SiHCH3(ads) → SiCH3(ads) + H(ads) on NiSi(111) with mixed Ni/Si termination
functional: r2SCAN+rVV10//rev-vdW-DF2
remark: not checked against measurements
reaction energy for separately adsorbed reactants and products: -1.14 eV

amorphous Al2O3, reaction Al-O + HF → Al-F + H-O of one molecule with one Al-O bond, at one 1.85 Å bond picked for a low transition state, with the attacked Al bonded to 5 O, and the leaving O to 3 Al at angles of 92° and 145° to the bond
functional: PBE0-D3(BJ) on r2SCAN+rVV10 geometries
remark: barely checked against measurements; a learned potential made the glass; probably about 0.2 eV too low, to judge by coupled cluster on molecules; the search is unsure in glasses with a metal; the attacked bond doesn't fully break
energy of the transition state with respect to the separated reactants (free molecule and glass): -0.34 eV
activation energy E_a from the lowest-energy pre-reaction state at the bond: 0.06 eV

the reaction cyclo[C(CC)CCHCHCH]* → cyclo[CCCHCHCH]* + C2* on Al/Ir-terminated IrAl(110)
functional: rev-vdW-DF2
remark: this method missed its lab check; a much lower path may exist
intrinsic activation energy of the surface step, from the adsorbed reactant: 1.66 eV

β-ZrF4(100), reaction Zr(OCH3)2* + F* + Si(CH3)3(OCH3)(g) → Zr(OCH3)3* + SiF(CH3)3(g) at a top Zr atom (originally bonded to 6 F), 1.54 nm² cell
functional: HSE06-D3(BJ)//r2SCAN+rVV10
remark: not checked against measurements; a state may be metastable
reaction energy of the ligand's uptake: -0.03 eV